Computed values

Crystal  Symmetry  Method  Volume [Å³/atom]
V3Mn3Si2  R32, no. 155  r²SCAN  12.0